First-principles data

Task: estimate the WC result for tetragonal MnPt2Ti in P4/mmm, #123 (remark: doubtful).
Answer: magnetocrystalline anisotropy (positive for an easy axis) 0.462 meV/atom and magnetocrystalline anisotropy per volume (positive for an easy axis) 5.171 MJ/m³

Task: estimate the PBEsol+SOC result for rhombohedral La2Zn17 in R-3m, #166.
Answer: calculated band gap 0.00 eV

Task: estimate the PET-OMat-S (machine-learned potential) result for orthorhombic CrCuO4 in Cmcm, #63 (+1.6% uniaxial strain along [100], other dimensions held).
Answer: energy relative to the unstrained cell 1.444 meV/atom and uniaxial stress, positive in tension 2.298 GPa

Q: What does rVV10 give for triclinic C6H14Fe2N4O4Te2 in P-1, #2?
A: The calculated band gap is 1.35 eV.

Task: estimate the PBEsol+U result for hexagonal O2Ti in P63/mmc, #194 (at 8 GPa).
Answer: calculated smallest direct gap 4.000 eV
In experiments on O2Ti (anatase, I41/amd) at ambient pressure, the smallest direct gap is 3.5 eV.

Q: What does DFT (PBEsol) give for MnCN2 in P-6m2?
A: The energy of formation is -0.02 eV/atom.

Q: What does evGW0@r2SCAN give for orthorhombic AlHS2 in Pmn21, #31?
A: The calculated band gap is 3.53 eV.

Q: What does DFT (PBEsol) give for tetragonal AgCoNi2Pd4 in P4mm, #99?
A: The density is 11.03 g/cm³, the mean distance to the nearest neighbour is 2.593 Å, the lattice constant a is 2.699 Å, the lattice constant c is 14.68 Å and the mean distance from the Ag site to its 12 nearest neighbours is 2.795 Å.

Q: What does DFT (PBEsol) give for tetragonal Cr3Pt5 in P4/mmm, #123 (remark: doubtful: it relaxed to a cell whose proportions differ from the given one's by over 8%)?
A: The volume is 13.6 Å³/atom.

Q: What does DFT (PBEsol) give for orthorhombic H5InMg in Immm, #71?
A: The lowest optical phonon at the zone centre (negative if imaginary) is -218.3 cm⁻¹.

Q: What does DFT (r2SCAN) give for trigonal CdCuNaS2 in P3m1, #156 (at 4.5 GPa)?
A: The mean electron mass is 0.20 m_e.

Q: What does DFT (PBEsol) give for Nb2WAl in P4/mmm?
A: The density of states within about 0.2 eV of the Fermi level is 0.737 states/eV per atom, the mean Fermi velocity is 3.282 10⁵ m/s, the shear modulus (Hill average) is 77.35 GPa, the Young's modulus (Hill average) is 204.6 GPa, the elastic constant C11 is 271.8 GPa and the elastic constant C12 is 165.5 GPa.

Task: estimate the SevenNet-l3i5 (machine-learned potential) result for tetragonal CuIr5 in P4/mmm, #123.
Answer: energy of formation 0.03 eV/atom

Task: estimate the SG4 result for trigonal CoCuNiSn2 in P3m1, #156.
Answer: density of states within about 0.2 eV of the Fermi level 0.555 states/eV per atom

Task: estimate the HSE12 result for monoclinic Br5Li2Ni in Cm, #8 (-1.6% biaxial strain in the (010) plane).
Answer: net moment 0.00 μB/atom

Task: estimate the DFT (LDA) result for tetragonal Co4CuSn5 in P4/mmm, #123.
Answer: net moment 0.17 μB/atom

Task: estimate the PET-OMat-S (machine-learned potential) result for cubic NbRh2 in Fd-3m, #227 (on the lattice of NbCo2).
Answer: bulk modulus 597 GPa

Q: What does OFR2 give for cubic CsN2Sb in Fd-3m, #227 (at 1 GPa)?
A: The calculated band gap is 0.00 eV.

Q: What does DFT (PBEsol) give for TaCoSi in F-43m (remark: without LO-TO splitting)?
A: The top optical phonon is 342 cm-1.

Task: estimate the DFT (r2SCAN) result for Na3SbO4 in P-43n.
Answer: density 3.560 g/cm³, mean distance to the nearest neighbour 2.056 Å, lattice constant a 6.194 Å and mean distance from the Na site to its 4 nearest neighbours 2.328 Å

Task: estimate the SevenNet-l3i5 (machine-learned potential) result for tetragonal BLiSe2 in I-42d, #122.
Answer: elastic constant C44 29.26 GPa, Poisson's ratio (Hill average) 0.280, longitudinal speed of sound in a polycrystal 4.287 km/s, transverse speed of sound in a polycrystal 2.371 km/s and elastic Debye temperature 298.9 K

Q: What does hybrid DFT (HSE06) give for monoclinic CuMnSi in Cm, #8 (remark: doubtful: it includes the strain energy of another functional's geometry)?
A: The energy of formation is 0.12 eV/atom.

Task: estimate the hybrid DFT (HSE06) result for Rb2SrCdBi2 in P-4m2.
Answer: density 5.284 g/cm³, mean distance to the nearest neighbour 3.455 Å, lattice constant a 5.275 Å, lattice constant c 8.912 Å and mean distance from the Bi site to its 4 nearest neighbours 3.237 Å

Task: estimate the PBEsol+D3 result for trigonal As2Cd2Sr in P-3m1, #164.
Answer: lowest optical phonon at the zone centre (negative if imaginary) 59.76 cm⁻¹